First-principles data

triclinic titanium selenide Ti3Se5 (#2), V_Ti^{×} defect (site 4 of 4), Ti-rich limit, 32-atom supercell by HSE06 (remark: doubtful: it includes the strain energy of another functional's geometry) -> formation energy 3.4 eV
tetragonal La5Zn2Sn intermetallic (#140), Sn_Zn^{×} defect, pure-element reservoirs, 32-atom supercell by MS-PBEl (remark: doubtful: it includes the strain energy of another functional's geometry) -> formation energy -1.3 eV
orthorhombic magnesium copper tin sulfide MgCuSnS4 (#74), V_S^{×} defect (next to 1 Cu, 2 Mg and 1 Sn), pure-element reservoirs, 28-atom supercell by PBEsol -> formation energy 0.3 eV
Ag6TeO8 (R-3), neutral Ag vacancy, 30-atom cell, from the pure elements by PBEsol -> formation energy 0.0 eV
tetragonal Y3Pd12Ag intermetallic (#123), V_Pd^{×} defect (site 1 of 5), pure-element reservoirs, 32-atom supercell by TM (remark: doubtful: it includes the strain energy of another functional's geometry) -> formation energy 2.0 eV
orthorhombic In2Al5AsSb6 (#44), O_i^{×} defect, pure-element reservoirs, 28-atom supercell by LDA (remark: doubtful: it includes the strain energy of another functional's geometry) -> formation energy -2.5 eV
tetragonal tantalum niobium chromium nitride Ta2NbCr5N4 (#99), V_Cr^{×} defect (site 3 of 5), pure-element reservoirs, 48-atom supercell by r2SCAN (remark: doubtful: it includes the strain energy of another functional's geometry) -> formation energy 2.5 eV
BaSr2ZnF8 (P2/m), neutral Sr vacancy, 36-atom cell, from the pure elements by r2SCAN -> formation energy 13.1 eV
rhombohedral lanthanum bismuth aluminum oxide LaBi2AlO6 (#146), La_Bi^{×} defect (site 1 of 2), pure-element reservoirs, 30-atom supercell by MACE-MPA-0+D3(BJ) (machine-learned potential) -> formation energy -5.5 eV
SrH2S2 (P-3m1), neutral H vacancy, 45-atom cell, from the pure elements by rVV10 -> formation energy 1.6 eV
Co3Cu2 (Cm), neutral Co vacancy (site 5 of 6), 30-atom cell, Cu-rich by r2SCAN -> formation energy 1.5 eV
MgZn3O4 (P21/m), neutral Zn vacancy (site 1 of 3), 32-atom cell, from the pure elements by PBEsol -> formation energy 4.4 eV